First-principles data

When an ordered monolayer of the carboxylic acid C19H38O2 (R-COOH → RCOO* + H*, R = octadecyl, H* on a surface anion) on adsorbate-free GaN(10-10) (4.06 molecules per nm², 2 per cell) is calculated with rev-vdW-DF2 (remark: this kind of calculation missed its lab check), the coating thickness t (highest atom of the surface before coating to highest atom of the monolayer, H ignored) is 19.2 angstrom.
When an ordered monolayer of the phosphonic acid C12H24F3O3P (R-PO(OH)2 → RPO3H* + H*, R = 12,12,12-trifluorododecyl, H* on a surface anion) on uncovered (10-10) surface of hexagonal wurtzite-type ZnO (2.98 molecules per nm², 1 per cell) is calculated with rev-vdW-DF2 (remark: this kind of calculation missed its lab check), the coating thickness t (highest atom of the surface before coating to highest atom of the monolayer, H ignored) is 13.1 angstrom.
We ran rev-vdW-DF2 on an ordered monolayer of the thiol C12H26S (R-SH → RS* + ½ H2, R = dodecyl) on bare WC(0001), ending in W (4.55 molecules per nm², 1 per cell) (remark: this kind of calculation missed its lab check) and found that its coating thickness t (highest atom of the surface before coating to highest atom of the monolayer, H ignored) is 13.7 angstrom.
When an ordered monolayer of the thiol C4H10S (R-SH → RS* + ½ H2, R = butyl) on adsorbate-free TiC(100) (4.29 molecules per nm², 2 per cell) is calculated with rev-vdW-DF2 (remark: this kind of calculation missed its lab check), the coating thickness t (highest atom of the surface before coating to highest atom of the monolayer, H ignored) is 6.3 angstrom.
When an ordered monolayer of the carboxylic acid C7HF5O2 (R-COOH → RCOO* + H*, R = pentafluorophenyl, H* on a surface anion) on HfO$_2$(001) (monoclinic, clean surface) (1.9 molecules per nm², 1 per cell) is calculated with rev-vdW-DF2 (remark: this kind of calculation missed its lab check; the reference surface relaxed to a lower form), the coating thickness t (highest atom of the surface before coating to highest atom of the monolayer, H ignored) is 5.0 angstrom.
When an ordered monolayer of the alcohol C4H10O (R-OH → RO* + H*, R = butyl, H* on a surface anion) on uncoated rutile-phase GeO$_2$(110) (2.8 molecules per nm², 1 per cell) is calculated with rev-vdW-DF2 (remark: this kind of calculation missed its lab check; sensitive to the slab's thickness), the coating thickness t (highest atom of the surface before coating to highest atom of the monolayer, H ignored) is 3.1 angstrom.
We ran rev-vdW-DF2 on an ordered monolayer of the phosphonic acid C8H19O3P (R-PO(OH)2 → RPO3H* + ½ H2, R = octyl) on bare Pd(111) (3.81 molecules per nm², 1 per cell) (remark: this kind of calculation missed its lab check; r2SCAN+rVV10's magnetism here may be an artefact; without spin, though the layer may be magnetic) and found that its coating thickness t (highest atom of the surface before coating to highest atom of the monolayer, H ignored) is 9.6 angstrom.
We ran rev-vdW-DF2 on an ordered monolayer of the phosphonic acid C12H24F3O3P (R-PO(OH)2 → RPO3H* + ½ H2, R = 12,12,12-trifluorododecyl) on clean aluminum (111) surface (4.84 molecules per nm², 1 per cell) (remark: this kind of calculation missed its lab check) and found that its coating thickness t (highest atom of the surface before coating to highest atom of the monolayer, H ignored) is 17.2 angstrom.